Simulation summary

| formula | case | theory | remark | interlayer E_bind (per interface) [meV/Å²] |
|---|---|---|---|---|
| WS2 multilayer consisting of 3 layers in AbA-CaC-AcA registry | stacking listed bottom to top, anions in uppercase | rev-vdW-DF2 | not checked against measurements; this method probably binds layers somewhat too strongly | 22.60 |
| 4-layer GaSe stack with AbbA BccB AbbA BaaB stacking | stacking listed bottom to top, anions in uppercase | rev-vdW-DF2 | not checked against measurements; sensitive to the choice of valence shells | 15.59 |
| a 6-layer stack of BN in Ab Bc Ca Bc Ca Ab stacking | sites lettered from the bottom, anions in capitals | r2SCAN+rVV10 | not checked against measurements | 21.71 |